{"compound": "reaction Ru(PhEt)(chd)* → Ru(cyclo[CH2CHCHCHCHCH])(PhEt)* + H* on Ru(0001) precovered with 7.5 CO per nm²", "system": "1.59 nm² cell, PhEt: ethylbenzene, chd: 1,3-cyclohexadiene", "method": "rev-vdW-DF2", "remark": "this method missed its lab check on clean surfaces' barriers", "activation barrier from the adsorbed reactant [eV]": 0.66, "energy of the transition state less that on the clean surface, both relative to the gas [eV]": -0.54}
{"compound": "reaction Al(CH3)(Cp)* → Al(Cp)* + CH3* on Al/Cu-terminated η2-CuAl(001) (axes b < c < a)", "method": "rev-vdW-DF2", "remark": "this method missed its lab check", "activation barrier from the adsorbed reactant [eV]": 0.39}
{"compound": "reaction HfH(NH2)CpCl* → Hf(NH2)CpCl* + H* on Hf/N-terminated HfN(100)", "method": "r2SCAN+rVV10//rev-vdW-DF2", "remark": "the same calculation in rev-vdW-DF2 missed its lab check", "activation barrier from the adsorbed reactant [eV]": 1.01}
{"compound": "CHOH(ads) → COH(ads) + H(ads) on the Ir(100) surface", "method": "optB88-vdW//rev-vdW-DF2", "remark": "the same calculation in rev-vdW-DF2 missed its lab check", "activation barrier from the adsorbed reactant [eV]": 0.56}
{"compound": "CH₃NC(CH₃)NCH₂* dissociation to CH₃NC(CH₃)N* and CH₂* on the mixed Ni/Si termination of NiSi(010) (b < a < c setting)", "method": "optB88-vdW//rev-vdW-DF2", "remark": "the same calculation in rev-vdW-DF2 missed its lab check", "activation barrier from the adsorbed reactant [eV]": 1.31, "energy of the transition state relative to the gas-phase reactant [eV]": -2.52}
{"compound": "surface reaction Si₃H₈(a) → SiH₃SiHSiH₃(a) + H(a) on the Si termination of NiSi₂(111) in the presence of 15.6 preadsorbed Si atoms per nm²", "system": "surface cell area 1.15 nm²", "method": "rev-vdW-DF2", "remark": "this method missed its lab check on clean surfaces' barriers", "activation barrier from the adsorbed reactant [eV]": 0.66, "energy of the transition state relative to the gas-phase reactant [eV]": 0.21}
{"compound": "MoO₂Cl₂* → MoOCl₂* + O* over Si-terminated tetragonal MoSi₂(112) in the presence of 4.0 N(CH₃)₂ per nm²", "system": "surface cell area 1.24 nm²", "method": "rev-vdW-DF2", "remark": "this method missed its lab check on clean surfaces' barriers; the surface itself rearranges; it may split as it lands", "activation barrier from the adsorbed reactant [eV]": 0.28}
{"compound": "CH₂OH* → HCHO* + H* on Al/Cu-terminated θ-CuAl₂(101)", "method": "r2SCAN+rVV10//rev-vdW-DF2", "remark": "the same calculation in rev-vdW-DF2 missed its lab check", "activation barrier from the adsorbed reactant [eV]": 0.67}